{"compound": "Ge2SeTe", "space_group": "Cm, No. 8", "method": "MACE-MPA-0 (machine-learned potential)", "remark": "doubtful: it includes the strain energy of another functional's geometry", "energy relative to the R3m order with 40% unlike pairs [meV/atom]": -10.56}
{"compound": "TiBrI2", "space_group": "Ama2, No. 40", "system": "+2% [010] uniaxial strain", "method": "DFT (LDA)", "remark": "doubtful: the k-mesh, or the interpolation on it, may be too coarse", "density of states within about 0.2 eV of the Fermi level [states/eV per atom]": 1.159, "spin polarisation near the Fermi level [%]": 83.36, "largest spin moment on one atom [μB]": 0.525}
{"compound": "PtFe15", "space_group": "Pm-3m", "system": "-1% uniaxial strain along [001]", "method": "DFT (PBEsol)", "density [g/cm³]": 9.499, "mean distance to the nearest neighbour [Å]": 2.419, "shortest distance from Pt to its first shell of neighbours [Å]": 2.505, "longest distance from Pt to its first shell of neighbours [Å]": 2.839, "mean transverse strain [%]": 0.354}
{"compound": "Ni3Co3Fe", "space_group": "P6_3/m, No. 176", "system": "(0001) in-plane biaxial strain of -1.2%", "method": "EAM (force field)", "volume [Å³ per atom]": 11}